DFT results

With r²SCAN and r²SCAN+rVV10, we obtain for Ba$_{2}$Bi$_{2}$O$_{2}$S$_{3}$ (space group No. 12) a static relative permittivity of 54. Calculations on o-MAX TiMo$_{2}$AlC$_{2}$ with r2SCAN yield a phonon contribution to the Helmholtz free energy (T = 50 K) of 68 meV/atom, a phonon contribution to the Helmholtz free energy (T = 100 K) of 67 meV/atom, a phonon contribution to the Helmholtz free energy (T = 200 K) of 60 meV/atom, a phonon contribution to the Helmholtz free energy (T = 298 K) of 44 meV/atom, a phonon contribution to the Helmholtz free energy (T = 600 K) of -37 meV/atom and a phonon contribution to the Helmholtz free energy (T = 1000 K) of -201 meV/atom. With r2SCAN, we obtain for Ga$_{2}$Ge$_{2}$O$_{7}$ (space group No. 12) a cell volume per atom of 11 Å³/atom. Calculations on K$_{2}$ThSeS$_{2}$ (space group No. 12) (calculated at 600 K) with r²SCAN+rVV10 yield a lattice contribution to the thermal conductivity of 0.85 W/mK, a monoisotopic lattice thermal conductivity of 0.85 W/mK, a lattice thermal conductivity at a grain size of 100 nm of 0.75 W/mK, a lattice contribution to the thermal diffusivity of 0.62 mm²/s, a C$_{V}$ per unit volume of 1.37 MJ/(m³ K) and a heat-capacity-weighted anharmonic linewidth-to-frequency ratio in percent of 7.2.